Formula, Space group, System, Functional, Remark, Result
SbAs5S3Se6, Cm, uniaxially strained by -3% along [100], r2SCAN+D3(BJ), -, "hole mass (harmonic mean over directions) 0.902 m_e; energy relative to the unstrained cell 6.584 meV/atom; uniaxial stress, positive in tension -2.443 GPa"
LaYScAlO6, R3, "-1.5% uniaxial strain along [11-20], other dimensions held", r2SCAN, doubtful, hole mass (harmonic mean over directions) 1.831 m_e
Ga2Al2NP3, Cm, "biaxial ε∥ = -1%, (100) plane", TASK, -, hole mass (harmonic mean over directions) 0.307 m_e
SPF3, Pnma, -, r2SCAN+D3(BJ), doubtful, hole mass (harmonic mean over directions) 1.599 m_e
InSe, -, "sheet, uniaxial Δa/a0 = -0.8%, with a the shortest lattice vector", vdW-DF-C09, doubtful, hole mass (harmonic mean over directions) 3.986 m_e
B5P2As2Sb, R3m, -, PBEsol, -, hole mass (harmonic mean over directions) 0.314 m_e
Mg8SSe7, P3m1, "biaxially strained by -4.5% in the (0001) plane, cell otherwise fixed", r2SCAN, -, "hole mass (harmonic mean over directions) 0.777 m_e; energy relative to the unstrained cell 42.75 meV/atom; mean in-plane stress, positive in tension -6.417 GPa"
C6H6S6, P2_1/c, -, rVV10, -, hole mass (harmonic mean over directions) 3.493 m_e
C34H20F4O2, P-1, at 1.5 GPa, r2SCAN+rVV10, doubtful, hole mass (harmonic mean over directions) 1.499 m_e
β-Si3N4, -, uniaxially strained by -1.6% along [0001], r2SCAN+rVV10, -, "hole mass (harmonic mean over directions) 1.074 m_e; energy relative to the unstrained cell 4.501 meV/atom; uniaxial stress, positive in tension -8.785 GPa"
NaBaHgBi, F-43m, "biaxial ε∥ = +1.5%, (111) plane", LMBJ, -, hole mass (harmonic mean over directions) 0.599 m_e
ZnAs2F12, P-1, at 4.5 GPa, optB88-vdW, doubtful, hole mass (harmonic mean over directions) 4.044 m_e
Y3GaO6, Cmc2_1, uniaxially strained by +1.6% along [100], PBEsol, doubtful, hole mass (harmonic mean over directions) 1.808 m_e
HfSe2, P4_2/nmc, -, r2SCAN, -, hole mass (harmonic mean over directions) 0.324 m_e
LaInS2, R-3m, -, PBEsol, -, hole mass (harmonic mean over directions) 0.349 m_e
Na2HgSnCl6, R3, -, rMGGAC, -, hole mass (harmonic mean over directions) 1.413 m_e
C10H6F6N2O2, P-1, at 4 GPa, r2SCAN+D3(BJ), -, hole mass (harmonic mean over directions) 2.671 m_e
AsF3, P6_3/mmc, -, rSCAN, -, hole mass (harmonic mean over directions) 1.386 m_e
C4O2Te4, P2_1/c, -, TASK, -, hole mass (harmonic mean over directions) 1.550 m_e
C8H18N2Te4, C2/m, -, TASK, doubtful, hole mass (harmonic mean over directions) 2.010 m_e
W3MoO12, I4mm, external pressure of 6 GPa, mTASK, doubtful, hole mass (harmonic mean over directions) 1.505 m_e
MgPbP2, I-42d, uniaxially strained by +2.4% along [001], GLLB-SC, -, hole mass (harmonic mean over directions) 0.246 m_e
YBr3, P63/m, -, PBEsol+SOC, -, hole mass (harmonic mean over directions) 1.019 m_e
PtO2, -, "sheet, same cell size and shape as SnO2", LDA, -, hole mass (harmonic mean over directions) 3.719 m_e